We ran r2SCAN, initial state alone on rhombohedral Rb2LiGaF6 (space group R-3m, #166) (element: Rb) and found that its mean Rb 3d5/2 core-electron binding energy (CEBE) neglecting final-state effects is 104.45 eV and its range of initial-state Rb 3d5/2 binding energies across sites is 0.05 eV.

We ran r2SCAN meta-GGA on tetragonal GdNi2P2 (space group I4/mmm, #139) and found that its V/N is 14.1 Å3/atom.

When BaAg2 (space group Imma) is calculated with DFT-LDA, the B0 is 50 GPa.

We ran HSE06 hybrid DFT on monoclinic La4B6O15 (space group C2/c, #15) and found that its computed Eg (direct) is 6.72 eV.